PdPtCu2O4 [P2/m]
functional: PET-MAD-S 1.6 (machine-learned potential)
mixing enthalpy with respect to R-3m PtCuO2 and R-3m PdCuO2: -18.00 meV atom⁻¹